Calculated properties

[DFT (PBEsol)] PbHgTe2 (Pmn21), at 1 GPa: lowest optical phonon at the zone centre (negative if imaginary) = 19.83 cm⁻¹
[r2SCAN+D3(BJ)-ATM] 8H-SiC, +3% uniaxial strain along [1-100]: energy relative to the unstrained cell = 13.95 meV/atom, uniaxial stress, positive in tension = 14.38 GPa
[MACE-MPA-0 (machine-learned potential)] Al3NPAs (P3m1): bulk modulus = 96 GPa
[OFR2] cubic perovskite BaMoO3 (Pm-3m), +1% uniaxial strain along [001], other dimensions held: density of states within about 0.2 eV of the Fermi level = 0.386 states/eV per atom, energy relative to the unstrained cell = 0.881 meV/atom, uniaxial stress, positive in tension = 2.686 GPa
[r2SCAN meta-GGA] Hg3TeS2 (C2), on the lattice of Cd3TeS2: mean distance to the nearest neighbour = 2.473 Å, mean distance from the Hg site to its first shell of neighbours = 2.759 Å
[HSE06+D3(BJ)] WTeCl4 (P-1): calculated smallest direct gap = 1.490 eV, hole mass (harmonic mean over directions) = 1.279 m_e, shear modulus (Hill average) = 7.17 GPa, Young's modulus (Hill average) = 18.16 GPa, Poisson's ratio (Hill average) = 0.267
[r2SCAN+rVV10] CdSe (R-3m): calculated smallest direct gap = 0.926 eV; vs expt.: CdSe (α, P63mc): band gap = 1.74 eV (298 K)
[r2SCAN meta-GGA] BeZnS2 (Pmn21): mean electronic relative permittivity = 5.216, long-wavelength refractive index (mean over directions) = 2.284
[HSE06 hybrid DFT] Ta3VO10 (P1): highest zone-centre vibration of the computed cell = 989.9 cm⁻¹, energy of mixing from Ta2O5 and V2O5 in the C2/c structure = 20.01 meV/atom
[HSE06 hybrid DFT] LiHSe (Cc), +0.8% uniaxial strain along [001]: longest distance from H to its first shell of neighbours = 1.468 Å, mean transverse strain = -0.220 %
[HSE06+D3] ScI3 (R-3), +1.5% biaxial strain in the (0001) plane (remark: without LO-TO splitting): highest zone-center phonon = 256 cm⁻¹
[DFT (PBEsol)] In8PAs5Sb2 (R3m): formation energy = -0.14 eV per atom